Calculations on a substitutional tin impurity at the arsenic site (Sn_As) (site 2 of 2) in In3N2As (P3m1) (site fraction 1/6) with DFT-LDA (remark: doubtful) yield a total spin moment m_s of the cell of 0.000 μ_B and a maximum site-projected spin moment of 0.000 μ_B.
With r2SCAN meta-GGA, we obtain for a substitutional phosphorus impurity at the oxygen site (P_O) (3-fold site) in Sr2InSbO6 (C2/m) (site fraction 1/18) a total spin moment m_s of the cell of 1 μ_B and a maximum site-projected spin moment of 0.482 μ_B.
Calculations on a substitutional titanium impurity at the manganese site (Ti_Mn) (site 1 of 3) in MnGa (R-3m) (site fraction 1/13) with DFT (PBEsol) yield an a of 12.47 Å, a c-axis lattice parameter of 7.560 Å, an average distance from the dopant site to its 12 nearest neighbors of 2.550 Å and a per-atom volume change ΔV/V_0 of 1.665 %.
Calculations on a substitutional hafnium impurity at the lead site (Hf_Pb) in tetragonal perovskite PbTiO3 (site fraction 1/8) with PBEsol+DMFT (remark: doubtful: the result may have an error that comes from the set-up or the analysis) yield a largest screened d-shell local moment in the paramagnetic phase of 0.041 μ_B and a largest instantaneous d-shell magnetic moment of 1.156 μ_B.
With r2SCAN meta-GGA, we obtain for InVSe2(11-20) surface (P-6m2) (9.8 Å thick) a work function of 4.66 eV.
Calculations on ThOHCl (R-3m) with r2SCAN meta-GGA (remark: doubtful) yield an electron effective mass m* of 3.87 m0.
Calculations on La6InSn2 (P-62m) with DFT (PBEsol) yield a bulk modulus of 48 GPa.
With DFT (PBEsol), we obtain for Ba2GeNAs(010) surface (P21/m) (8.4 Å thick) a surface energy γ of 0.47 J/m2.
With HSE06 hybrid DFT, we obtain for a film with its surfaces parallel to the (101) planes of Hf3Zn2In (t_film ≈ 12 Å, surface ∥ parent {301}_tet) a calculated energy gap of 0.00 eV.
Calculations on a substitutional gallium impurity at the mercury site (Ga_Hg) (site 6 of 7) in Hg7Se3Te4 (Cm) (site fraction 1/21) with r2SCAN meta-GGA yield a ΔE_sub of -0.32 eV.
With AM05, we obtain for a neutral potassium-on-rubidium antisite defect in tetragonal RbKLi2Se2 (#99) (48-atom cell, chemical potentials of the pure elements) (remark: doubtful: it includes the strain energy of another functional's geometry) a formation energy E_f of -0.08 eV.
With HSE06 hybrid DFT, we obtain for Ba2CoN2(001) surface (I4/mmm) (19.0 Å thick) a net magnetic moment μ of 0.20 μB per atom.
With HSE06 hybrid DFT, we obtain for a substitutional vanadium impurity at the cadmium site (site 2 of 2) in MgCd2Hg2Te5 (Cm) (site fraction 1/6) (remark: doubtful) a calculated widest gap in the density of states around E_F of 0.823 eV.
With BEEF-vdW, we obtain for the (11-20) surface of Pd2Cu7 (P-31m) (9.0 Å film) a density of states within about 0.2 eV of the Fermi energy of 0.336 states/eV per atom.
With DFT (PBEsol), we obtain for a substitutional tellurium impurity at the chlorine site (Te_Cl) in GdWO4Cl (C2/m) (site fraction 1/4) an a of 10.56 Å, a b of 7.266 Å, a c-axis lattice parameter of 6.808 Å, an average distance from the dopant site to its 2 nearest neighbors of 3.158 Å and a per-atom volume change ΔV/V_0 of 0.883 %.
With r²SCAN+rVV10, we obtain for TiPt9Pd2 (P4/mmm) a density of states within about 0.4 eV of the Fermi energy of 1.063 states/eV per atom.
With MACE-MPA-0 (machine-learned potential), we obtain for Mg3Zn3S5Se (P1) a V/N of 22.2 Å³/atom.
With DFT (PBEsol), we obtain for CaAs2 (P21/m) a bulk modulus of 50 GPa.
With HSE06 hybrid DFT, we obtain for AlSiCN(11-20) surface (P3m1) (6.2 Å thick) an E_vac − E_CBM of 2.63 eV.
With HSE06 hybrid DFT, we obtain for Pd7Al3(110) surface (C2/m) (11.6 Å thick) a work function of 4.55 eV.
Calculations on a substitutional boron impurity at the germanium site (B_Ge) (site 2 of 3) in Ge3Zr2TiO9 (P3) (site fraction 1/9) with DFT-LDA yield a total spin moment m_s of the cell of 1 μ_B and a maximum site-projected spin moment of 0.243 μ_B.
With HSE06 hybrid DFT, we obtain for Ca4BiTe2Br(100) surface (I4/mmm) (6.3 Å thick) a calculated energy gap of 2.25 eV.
Calculations on ScRh3(311) surface (Pm-3m) (4.7 Å thick) with DFT-LDA yield a density of states within about 0.2 eV of the Fermi energy of 1.693 states/eV per atom.
With MS-B86bl, we obtain for a substitutional germanium impurity at the silicon site (Ge_Si) in CaRh2Si2 (I4/mmm) (site fraction 1/10) a density of states within about 0.4 eV of the Fermi energy of 0.326 states/eV per atom.